First-principles data

## TaOBr2Cl (C2/m, No. 12)
r2SCAN+rVV10 results
remark: without LO-TO splitting
ω_max(Γ): 454 1/cm

## CdSnF6 (R-3), at 300 K
r²SCAN results
frequency at which the normalised accumulated lattice thermal conductivity reaches 50%: 38 1/cm
frequency at which the normalised accumulated lattice thermal conductivity reaches 90%: 128 1/cm

## Cu2CdSiSe4 (I-42m, No. 121)
HSE06+SOC results
intrinsic Seebeck coefficient at 900 K with DOS scattering: -798 μV/K

## ZrGeTeSe3 (Cmc21, No. 36), holes
HSE06+SOC results
Seebeck coefficient S at T = 600 K and doping concentration 1e+18 cm⁻³: 501 μV/K
Seebeck coefficient S at T = 600 K and doping concentration 1e+19 cm⁻³: 305 μV/K
Seebeck coefficient S at T = 600 K and doping concentration 1e+20 cm⁻³: 132 μV/K
Seebeck coefficient S at T = 600 K and doping concentration 1e+21 cm⁻³: 32 μV/K

## rock-salt LaTe (Fm-3m, No. 225)
r²SCAN results
relative increase in electrical resistivity with temperature at 300 K: 0.34 % per K
specific electrical resistance at 77 K: 6.5 micro-ohm cm
resistivity of a 8 nm nanowire along the most favorable of the three axes at 300 K: 43 micro-ohm cm
current-weighted MFP at 300 K: 5.0 nm
transport relaxation time τtr (Drude model, 300 K): 6.8 fs
Wiedemann–Franz electronic thermal conductivity at 300 K: 25 W/(m K)

## Pb2HgO2I2 (C2/m), at 600 K
r2SCAN+rVV10 results
frequency at which the normalised accumulated lattice thermal conductivity reaches 50%: 34 1/cm
frequency at which the normalised accumulated lattice thermal conductivity reaches 90%: 95 1/cm

## CuSbAs2 (I-42d, No. 122), absolute temperature 600 K
r2SCAN+rVV10 results
frequency at which the normalised accumulated lattice thermal conductivity reaches 50%: 42 1/cm
frequency at which the normalised accumulated lattice thermal conductivity reaches 90%: 88 1/cm

## AgCuF6 (P312)
r2SCAN and HSE06 results
optical permittivity ε_opt: 5.32
ε0 − ε∞: 2.55
refractive index n: 2.31
refractive index anisotropy (Δn): 0.265
reflectance in the transparent region below the gap: 0.156
electronic dipole polarizability: 13.4 Å³ per formula unit

## chalcopyrite BeSnAs2
r2SCAN+SOC results
remark: The undoped crystal's own electrons and holes change the coefficient by 10 μV/K or more up to 10¹⁸ per cm³ at 900 K, and the second set's often at heavier doping and lower temperature too. Those values hang on the gap, and on giving electrons and holes the same relaxation time. r2SCAN usually makes a gap too narrow. HSE06 gives these bands a gap of 1.22 eV
ratio of a-axis electrical conductivity to relaxation time at 600 K without doping: 0.0011 ×10¹⁸ per Ω m s
ratio of a-axis electrical conductivity to relaxation time at 900 K without doping: 0.041 ×10¹⁸ per Ω m s
intrinsic electrical conductivity in the c direction divided by the relaxation time at 600 K: 0.00051 ×10¹⁸ per Ω m s
intrinsic electrical conductivity in the c direction divided by the relaxation time at 900 K: 0.020 ×10¹⁸ per Ω m s

## Ba2ZnGe2O7 (P-421m, No. 113)
r²SCAN results
phonon contribution to the Helmholtz free energy (T = 50 K): 61 meV per atom
phonon contribution to the Helmholtz free energy (T = 100 K): 59 meV per atom
phonon contribution to the Helmholtz free energy (T = 200 K): 46 meV per atom
phonon contribution to the Helmholtz free energy (T = 298 K): 25 meV per atom
phonon contribution to the Helmholtz free energy (T = 600 K): -75 meV per atom
phonon contribution to the Helmholtz free energy (T = 1000 K): -264 meV per atom

## MgGaAlTeSe3 (P1, No. 1)
r2SCAN and r2SCAN+rVV10 results
optical permittivity ε_opt: 5.89
ε0 − ε∞: 2.67
refractive index n: 2.43
refractive index anisotropy (Δn): 0.065
reflectance in the transparent region below the gap: 0.173
electronic dipole polarizability: 27.8 Å³ per formula unit

## CsTlY2S4 (P-6m2, No. 187)
r2SCAN+rVV10 results
specific heat at constant volume at 298 K: 0.292 J/(g K)

## ZnGeAsP (Cc, No. 9), conduction-band electrons
r2SCAN+SOC results
Seebeck coefficient S at T = 900 K and doping concentration 1e+18 cm⁻³: -654 μV/K
Seebeck coefficient S at T = 900 K and doping concentration 1e+19 cm⁻³: -461 μV/K
Seebeck coefficient S at T = 900 K and doping concentration 1e+20 cm⁻³: -275 μV/K
Seebeck coefficient S at T = 900 K and doping concentration 1e+21 cm⁻³: -126 μV/K

## C8H4CuN4NiS4 (P42/mmc, No. 131), absolute temperature 300 K
r2SCAN+rVV10 results
cutoff frequency for 50% of the phonon heat transport in 100 nm grains: 62 1/cm
cutoff frequency for 90% of the phonon heat transport in 100 nm grains: 216 1/cm

## YMnGe (Pnma, No. 62)
r²SCAN results
average frequency weighted by the Y partial VDOS: 142 1/cm
average frequency weighted by the Mn partial VDOS: 161 1/cm
average frequency weighted by the Ge partial VDOS: 158 1/cm

## Ti2S (Pnnm, No. 58), absolute temperature 300 K
r²SCAN results
frequency at which the normalised accumulated lattice thermal conductivity reaches 50%: 105 1/cm
frequency at which the normalised accumulated lattice thermal conductivity reaches 90%: 195 1/cm

## AgZn2WO6 (P1, No. 1), absolute temperature 300 K
r²SCAN results
phonon thermal conductivity: 2.9 W/(m K)
lattice thermal conductivity κl in the absence of isotopic disorder: 2.9 W/(m K)
phonon thermal conductivity κph in grains of size 100 nm: 2.3 W/(m K)
lattice contribution to the thermal diffusivity: 1.1 mm²/s
isochoric volumetric heat capacity: 2.67 MJ/(m³ K)
anharmonic phonon linewidth as a percentage of phonon frequency (weighted by heat capacity): 3.8

## CaTiWO6 (P-31c, No. 163), holes
HSE06+SOC results
Seebeck coefficient S at T = 300 K and doping concentration 1e+18 cm⁻³: 736 μV/K
Seebeck coefficient S at T = 300 K and doping concentration 1e+19 cm⁻³: 538 μV/K
Seebeck coefficient S at T = 300 K and doping concentration 1e+20 cm⁻³: 341 μV/K
Seebeck coefficient S at T = 300 K and doping concentration 1e+21 cm⁻³: 153 μV/K

## 15R-ZnS (R3m)
r²SCAN results
(s11 + s12) at T = 0 K: 6.31 1/TPa
compliance coefficient S13 (0 K): -1.86 1/TPa
compliance coefficient S33 (0 K): 7.83 1/TPa

## alpha-HIO3
r2SCAN+rVV10 results
shortest H–O distance: 1.00 Å
shortest I–O distance: 1.80 Å

## FeSi-type RuSi
r²SCAN results
Frohlich parameter (hole): 0.20
dimensionless Fröhlich coupling strength for conduction electrons: 0.24

## La2MoO6 (I-42m), O 1s core level, reference: IrO2, in space group 136
r²SCAN results
core-level binding energy referenced to the VBM: 527.83 eV
core-level shift: -2.17 eV
initial-state core-level shift: -3.54 eV
final-state contribution to the core-level shift: 1.37 eV

## Sn3As4 (P-43m)
HSE06+SOC results
intrinsic σ/τ at 600 K: 0.00034 ×10¹⁸ per Ω m s
intrinsic σ/τ at 900 K: 0.022 ×10¹⁸ per Ω m s

## KCdCl3 (Pnma, No. 62), holes
r2SCAN+SOC results
Seebeck coefficient S at T = 300 K and doping concentration 1e+18 cm⁻³: 730 μV/K
Seebeck coefficient S at T = 300 K and doping concentration 1e+19 cm⁻³: 532 μV/K
Seebeck coefficient S at T = 300 K and doping concentration 1e+20 cm⁻³: 335 μV/K
Seebeck coefficient S at T = 300 K and doping concentration 1e+21 cm⁻³: 146 μV/K

## Bi2GeSe4 (R3m, No. 160), holes
r2SCAN+SOC results
remark: The undoped crystal's own electrons and holes change the coefficient by 10 μV/K or more up to 10¹⁹ per cm³ at 300 K, up to 10²⁰ at 600 K and up to 10²⁰ at 900 K, and the second set's often at heavier doping and lower temperature too. Those values, of which some even have their sign reversed, hang on the overlap, and on giving electrons and holes the same relaxation time. r2SCAN can close a real gap. HSE06 gives these bands a gap of 0.03 eV
(S²σ/τ)_max at T = 300 K: 6.6 ×10¹⁰ W/(m K² s)
(S²σ/τ)_max at T = 600 K: 12 ×10¹⁰ W/(m K² s)
(S²σ/τ)_max at T = 900 K: 14 ×10¹⁰ W/(m K² s)

## ScCu2Si2 (I4/mmm, No. 139)
r²SCAN results
phonon energy at 50% accumulation of the 77 K electrical resistivity: 19 meV

## Cu2In2Te3S (C2, No. 5), holes
r2SCAN+SOC results
remark: The undoped crystal's own electrons and holes change the coefficient by 10 μV/K or more up to 10¹⁸ per cm³ at 600 K and up to 10¹⁹ at 900 K, and the second set's often at heavier doping and lower temperature too. Those values, of which some even have their sign reversed, hang on the gap, and on giving electrons and holes the same relaxation time. r2SCAN usually makes a gap too narrow. HSE06 gives these bands a gap of 0.85 eV
(S²σ/τ)_max at T = 300 K: 6.8 ×10¹⁰ W/(m K² s)
(S²σ/τ)_max at T = 600 K: 25 ×10¹⁰ W/(m K² s)
(S²σ/τ)_max at T = 900 K: 46 ×10¹⁰ W/(m K² s)

## OsCl4 (Cmmm, No. 65)
r2SCAN+rVV10 and HSE06 results
highest polar LO phonon frequency: 394 1/cm

## ZnO (P63mc, No. 186), holes
r2SCAN+SOC results
remark: The undoped crystal's own electrons and holes change the coefficient by 10 μV/K or more up to 10¹⁸ per cm³ at 900 K, and the second set's often at heavier doping and lower temperature too. Those values hang on the gap, and on giving electrons and holes the same relaxation time. r2SCAN usually makes a gap too narrow. HSE06 gives these bands a gap of 2.45 eV
Seebeck coefficient S at T = 600 K and doping concentration 1e+18 cm⁻³: 746 μV/K
Seebeck coefficient S at T = 600 K and doping concentration 1e+19 cm⁻³: 548 μV/K
Seebeck coefficient S at T = 600 K and doping concentration 1e+20 cm⁻³: 351 μV/K
Seebeck coefficient S at T = 600 K and doping concentration 1e+21 cm⁻³: 168 μV/K

## KLi3B4O8 (R-3, No. 148)
r²SCAN results
energy above the ground-state hull: 0.0 meV per atom
atomisation energy per atom: 5.86 eV atom⁻¹
density: 2.39 g/cm³

## TiPd2 (I4/mmm)
r²SCAN results
remark: has imaginary modes
largest imaginary phonon frequency: -12 1/cm
phonon cutoff frequency: 295 1/cm

## Sr4MgSi2N6 (Fddd, No. 70)
HSE06 results
optical permittivity ε_opt: 4.51
refractive index n: 2.12
refractive index anisotropy (Δn): 0.034
reflectance in the transparent region below the gap: 0.129
electronic dipole polarizability: 25.8 Å³ per formula unit